Computed values

When Sn migration by the interstitial mechanism in diamond-cubic Ge [Fd-3m] (path: the lowest for long-range travel, charge +2) is calculated with r2SCAN meta-GGA, the activation energy for migration is 1.29 eV.